Simulation summary

[MACE-MPA-0 (machine-learned potential)] orthorhombic TiNiSi3 [Cmmm]: volume per atom = 14.4 Å^3/atom
[DFT (r2SCAN)] monoclinic Zr2Nb2Ge3 [C2/m]: ρ = 7.532 g/cc, mean nearest-neighbour distance = 2.694 Å, unit cell dimension a = 10.65 Å, b-axis lattice constant = 3.678 Å, c-axis lattice parameter = 7.154 Å, lattice parameter β (conventional cell) = 112.8 deg
[mBJ] cubic GeF4 (germanium tetrafluoride) [I-43m], at 2 GPa: theoretical direct band gap = 9.663 eV
[DFT-PBEsol] tetragonal Fe5RhPt2 [I4/mmm], -1% (001) biaxial strain: mean in-plane normal stress in the tension-positive convention = -2.811 GPa